With AM05, we obtain for Ge1 Pt1 Sn1 [F-43m, cubic] (remark: without LO-TO splitting) a maximum zone-center phonon frequency (no LO-TO splitting) of 164 1/cm.
Calculations on Cd3 K6 O1 [C2/m, monoclinic] with HSE06 hybrid DFT yield a density of electronic states g(E) within roughly 0.2 eV on either side of the Fermi level of 0.432 states/eV per atom.